Computed values

PbTi₂SnO₆ (space group P4mm) was studied in DFT-r2SCAN (remark: doubtful), where its mean electron effective mass equals 1.04 m_e.

A free-standing 2D crystal of GaTe was studied in DFT-PBEsol, where its ionization energy equals 5.27 eV.

InGaSe₃ (space group P6₃/mmc) (with the lattice vectors of InGaS₃) was studied in DFT-PBE (remark: without LO-TO splitting), where its highest zone-center phonon frequency equals 321 cm-1.

Within PW91, Cu₂CdSnO₄ (space group P3̄m1) is found to have a density of states within about 0.2 eV of the Fermi level of 0.568 states/eV per atom and a largest spin moment on one atom of 0.000 μB.

3R-AgInO₂ was studied in DFT-PBEsol, where its computed band gap equals 0.26 eV. As measured, AgInO2 (R-3m) has a band gap of 1.92 eV (α, delafossite).

Within DFT-PBE, Sr₂ZrFeO₆ (space group Fm3̄m) (under uniaxial strain of +1.6% in the [110] direction, other dimensions fixed) is found to have a mean distance to the nearest neighbour of 2.099 Å, a shortest distance from O to its first shell of neighbours of 1.891 Å and a longest distance from O to its first shell of neighbours of 2.089 Å.

zinc-blende ZnTe ((001) in-plane biaxial strain of -1%) was studied in DFT-PBEsol, where its energy relative to the unstrained cell equals 1.412 meV/atom and its mean in-plane stress, positive in tension equals -0.698 GPa.

Within rev-vdW-DF2, AlPS₄ (space group I222) ((001) in-plane biaxial strain of +0.8%) is found to have a lowest optical phonon at the zone centre (negative if imaginary) of 76.71 cm⁻¹.

Within GLLB-SC, CsKH6SnO6 (space group R3) (+2% biaxial strain in the (0001) plane) is found to have a mean electron effective mass of 0.52 m_e.

Ru₂Rh (space group P3̄m1) was studied in DFT-PBEsol, where its volume equals 13.4 Å³/atom.

Ru₄GeC₃ (space group R3m) was studied in SevenNet-l3i5 (machine-learned potential), where its lowest optical phonon at the zone centre (negative if imaginary) equals 86.24 cm⁻¹.

Co₃N₄ (space group Fd3̄m) was studied in DFT-PBEsol, where its density of states within about 0.4 eV of the Fermi level equals 0.748 states/eV per atom.